formula & symmetry & case & theory & remark & result \\
\hline
(10-10) Zr₂CoGa₃ surface & P6₃/mmc, hexagonal & 9.0 Å thick film & PBEsol & - & surface formation energy 1.69 J/m^2 \\
(11-20) CdZn₃Te₄ surface & R3m, rhombohedral & 4.4 Å thick film & PBEsol+D3 & doubtful: it includes the strain energy of another functional's geometry & surface formation energy 0.42 J/m^2 \\
Sb₄In₂SeS₇Cl₂ & P1, triclinic & - & PBEsol & doubtful & directionally averaged hole effective mass (harmonic mean) 1.004 m0 \\
(100) Ta₃Ge₂ surface & P4/mbm, tetragonal & 13.6 Å thick film & HSE03 & doubtful: it includes the strain energy of another functional's geometry & surface formation energy 2.16 J/m^2 \\
LaYPd₄Al₂ & P-6m2, hexagonal & Cd_Al, 1/8 substitution & OFR2 & doubtful: it includes the strain energy of another functional's geometry & ΔE_sub 0.89 eV \\
TaMoRh8 & Cmmm & - & PBEsol+DMFT & - & calculated VBM–CBM gap 0.00 eV \\
Na₂PbI₄ & Cmmm, orthorhombic & Sn_Pb, 12.5% Sn doping & SOGGA11 & - & calculated largest energy gap near the Fermi level 2.942 eV; calculated E_LUMO − E_HOMO 2.942 eV \\
SrMgSn & Pnma, orthorhombic & - & PBEsol+D3(BJ) & doubtful: it includes the strain energy of another functional's geometry & E_form -0.69 eV per atom \\
Cs₂PbCl₂IBr & Fmm2, orthorhombic & - & LAK & doubtful: it includes the strain energy of another functional's geometry & mixing energy relative to Cs₂PbCl₂Br₂ and Cs₂PbCl₂I₂ in the I4/mmm structure 3.065 meV/atom \\
Ti₂WSi₂ & P4/mbm, tetragonal & neutral V_Ti, 30-atom host supercell, chemical potentials taken from the elemental phases & PBEsol & - & defect formation enthalpy ΔHf 3.62 eV \\
ScZrN₂ & P4/mmm, tetragonal & Sb_Sc, 1/8 substitution & PBEsol & - & ΔE_sub 7.11 eV \\
Ta₄VCrC₄ & R-3m, rhombohedral & - & r²SCAN & - & density of electronic states g(E) within roughly 0.4 eV on either side of the Fermi level 0.378 states/eV per atom; degree of spin polarisation around EF 18.38 %; maximum site-projected spin moment 2.153 Bohr magnetons \\